Simulation summary

[HSE06 on r2SCAN geometries] In-Ga-O in the amorphous phase (In:Ga at. ratio 2:1), O atom (bonded to 2 In and 1 Ga; 1.49 Å from the defect) at interstitial H (charge +1; as a hydroxyl; nearest metals Ga at 2.4 Å, Ga at 2.4 Å, Ga at 2.4 Å, In at 2.8 Å and In at 2.9 Å) (remark: such values missed their lab check; a learned potential made the glass; the sign means little, as η is near 1): quadrupole coupling C_Q of ¹⁷O = 2.85 MHz